First-principles data

Task: estimate the r2SCAN+U result for CsCdPuCl6 (Imma).
Answer: ΔEf -2.01 eV atom⁻¹